S7 Se3 Sn3 Ti2 [#156], [11-20] axis strained uniaxially by -1.5%
functional: revPBE0
remark: doubtful: the cells may differ in a second way, such as a distortion that only some of them made, so their differences needn't come from the stated change
calculated smallest direct gap: 1.597 eV

CdZn2Te3 [Cc], -0.75% biaxial strain in the (001) plane
functional: DD-RSH-CAM
calculated smallest direct gap: 2.296 eV

As1 Cd1 In1 S1 [#160]
functional: HSE06
calculated smallest direct gap: 0.657 eV

Ba1 Br1 Ca1 Sb1 [#166]
functional: DSH
calculated smallest direct gap: 3.125 eV